First-principles data

When O'3-NaNiO2 [C2/m] (+1.5% biaxial strain in the (001) plane, other dimensions held) is calculated with r2SCAN, the magnetization M is 0.25 μ_B/atom. We ran r2SCAN on CuMn2InS4 [I-42m] (using the CuMn2InSe4 cell parameters) and found that its magnetization M is 0.00 μ_B/atom. When Li3CuF6 [R3] (using the Li3AgF6 cell parameters) is calculated with PBEsol (remark: doubtful: the cells may be in different spin or electronic states, so their differences needn't come from the stated change), the magnetization M is 0.20 μ_B/atom. When Sc2MnCo3 [Cmmm] is calculated with PBEsol, the magnetization M is 0.75 μ_B/atom.